DFT results

The boron-iron pair (B_Si–Fe_i) in diamond cubic silicon (charge +1, Cs but nearly C3v symmetry, local vibrational mode: the 2nd highest of 2) was studied in HSE06 at r²SCAN's lattice, where its harmonic vibrational frequency (64-site supercell, single k-point) equals 543 1/cm.

The band of the umbrella of CH3 bonded to In (2 modes per cell) at the reacting site after the step Hf-O-H* + InMe3 → Hf-O-InMe2* + CH4 (earlier: HfCl4 binds at O-H and loses Cl as HCl, then H2O replaces the grafted group's Cl with OH, releasing HCl (three times)) on low-cristobalite SiO2(101) (single-silanol coverage: 4.9 nm⁻²) (1.6 nm² per periodic cell) was studied in r²SCAN+rVV10 (remark: such values missed their lab check in r2SCAN+rVV10; the product may have lower forms), where its intensity-weighted band centre (harmonic) equals 1184 1/cm and its ω_harm (D in place of H) equals 914 1/cm.